DFT results

| formula | space group | case | method | result |
|---|---|---|---|---|
| Sc3Ni7P4 | C2/m | neutral Sc vacancy (16-fold site), 28-atom cell | r²SCAN | mean outward shift of the defect site's first shell of neighbours -0.011 Å; largest shift of a host atom 0.079 Å |
| cubic Cu3Ti5 | Im-3m, cubic | - | MACE-MPA-0 (machine-learned potential) | bulk modulus 113 GPa |